{"compound": "GdCu3Al4O12", "space_group": "Im-3", "method": "r²SCAN+U", "formation energy from the elements [eV/atom]": -2.43}
{"compound": "Sr2LaV2O7", "space_group": "P4bm", "method": "r²SCAN", "formation energy from the elements [eV/atom]": -3.16}
{"compound": "lead(IV) oxide (PbO2)", "space_group": "P2/m", "method": "r²SCAN", "formation energy from the elements [eV/atom]": -0.88, "observed": "PbO2 (β, tetragonal, P42/mnm): formation enthalpy = -276.6 kJ/mol (298 K)"}
{"compound": "Mg15CdO16", "space_group": "Im-3m", "method": "HSE06", "formation energy from the elements [eV/atom]": -2.66}
{"compound": "Sn3I4Br2", "space_group": "Fdd2", "method": "r²SCAN+rVV10", "formation energy from the elements [eV/atom]": -0.59}
{"compound": "ScGeSe3", "space_group": "R-3", "method": "HSE06+D3", "formation energy from the elements [eV/atom]": -1.12}
{"compound": "Zr8O2N", "space_group": "P-3m1", "method": "r²SCAN", "formation energy from the elements [eV/atom]": -1.39}
{"compound": "Mn7C3", "space_group": "Pnma", "method": "r²SCAN", "formation energy from the elements [eV/atom]": 0.01, "observed": "formation enthalpy = -112.2 kJ/mol (298 K)"}
{"compound": "K2VSbSe2S3", "space_group": "P2_1", "method": "r²SCAN+rVV10", "formation energy from the elements [eV/atom]": -0.99}
{"compound": "BaNi2P4", "space_group": "Immm", "method": "r²SCAN", "formation energy from the elements [eV/atom]": -0.76}
{"compound": "OsIrSiP7", "space_group": "P1", "method": "r²SCAN", "formation energy from the elements [eV/atom]": -0.52}
{"compound": "Ta3C2", "space_group": "R-3", "method": "r²SCAN", "formation energy from the elements [eV/atom]": -0.61}